Computed values

When ThPt5Ge in R-3 (no spin) is calculated with r2SCAN, the average volume per atom is 17.8 Å3/atom.

We ran r2SCAN on monoclinic La$_2$ZnTiO$_6$ in P2$_1$/c, no. 14 and found that its shear elastic modulus is 73 GPa and its E is 190 GPa.

When monoclinic Na$_2$SrCo(PO$_4$)$_2$ in P2$_1$/c, no. 14 is calculated with r2SCAN+U, the enthalpy of formation is -2.60 eV per atom.

We ran r2SCAN on rhombohedral MgMnO$_3$ in R3c, no. 161 and found that its enthalpy of formation is -2.40 eV per atom.

When orthorhombic LiBaVS$_4$ in Ama2, no. 40 is calculated with PBE, the average volume per atom is 26.1 Å3/atom.

We ran PBE on rhombohedral NaBeB$_6$ in R$\bar{3}$m, no. 166 and found that its average volume per atom is 8.9 Å3/atom.

When YMnGa in P4/nmm is calculated with r2SCAN, the site magnetic moment (max.) is 3.85 μB, the μ_0M_s is 0.00 T, the modulus of the electron spin polarization P(E$_F$) is 0.0 % and the energy gain of the FM state over the most stable alternative spin configuration is -210.5 meV per magnetic atom.

When K2Sr(SO4)2 in R-3m is calculated with r2SCAN, the average volume per atom is 13.8 Å3/atom.

We ran r2SCAN on ThCo2Ni3 in Cmmm and found that its site magnetic moment (max.) is 1.68 μB, its μ_0M_s is 0.48 T, its modulus of the electron spin polarization P(E$_F$) is 59 % and its energy gain of the FM state over the most stable alternative spin configuration is 19.3 meV per magnetic atom.

When tetragonal LuOCl in P4/nmm, no. 129 is calculated with rev-vdW-DF2, the average volume per atom is 16.0 Å3/atom.

When U2Al3C4 in P63/mmc is calculated with r2SCAN, the enthalpy of formation is -0.30 eV per atom.

We ran G₀W₀@r2SCAN on hexagonal Cd$_3$BeS$_4$ in P6$_3$mc, no. 186 (start: r²SCAN) and found that its min. E$_g$^dir (G0W0, r2SCAN start) is 3.07 eV and its smallest vertical gap minus band gap by single-shot GW on r2SCAN orbitals is 0.00 eV.

When PtRhTe3 in R-3m is calculated with r2SCAN+rVV10, the average volume per atom is 23.6 Å3/atom.

We ran r2SCAN on orthorhombic Sr$_2$CdP$_2$ in Cmc2$_1$, no. 36 and found that its enthalpy of formation is -1.10 eV per atom.

We ran PBE on orthorhombic RbCuZrS$_3$ in Cmcm, no. 63 and found that its enthalpy of formation is -1.29 eV per atom.

When Rb2KInH6 in Fm-3m is calculated with r2SCAN, the enthalpy of formation is -0.18 eV per atom.

When MnFe2B3 in C2 is calculated with r2SCAN, the site magnetic moment (max.) is 2.37 μB, the μ_0M_s is 1.49 T, the modulus of the electron spin polarization P(E$_F$) is 30 % and the energy gain of the FM state over the most stable alternative spin configuration is 38 meV per magnetic atom.

When rhombohedral YAgTe$_2$ in R$\bar{3}$m, no. 166 is calculated with HSEsol, the calculated energy gap is 1.40 eV.

When C14 YMg$_2$ is calculated with r2SCAN, the bulk modulus is 45 GPa.

We ran r2SCAN on monoclinic BaSrPb$_2$O$_6$ in P2$_1$/m, no. 11 and found that its mass per unit volume is 7.97 g/cm³, its decomposition energy (negative if stable) is 12 meV per atom and its cohesive energy (E$_{coh}$) is 4.56 eV per atom.

We ran r2SCAN on YCo2O4 in I41/a and found that its enthalpy of formation is -2.13 eV per atom.

When monoclinic RbMnF$_4$ in P2$_1$/c, no. 14 (transition: Curie) is calculated with PBE force theorem, the Weiss constant θ from force-theorem J$_{ij}$ is 29 K.

We ran r2SCAN on tetragonal Li$_3$CuO$_2$ in P4$_2$/mcm, no. 132 and found that its mass per unit volume is 3.50 g/cm³, its decomposition energy (negative if stable) is 29 meV per atom and its cohesive energy (E$_{coh}$) is 4.00 eV per atom.

When VOF2 in Cc is calculated with r2SCAN, the maximum altermagnetic splitting ΔE$_{max}$ is 0.02 eV, the average altermagnetic (AM) splitting of opposite-spin bands is 0.006 eV and the energy of the lowest non-altermagnetic order relative to the lowest altermagnetic order is 0.0 meV per magnetic atom.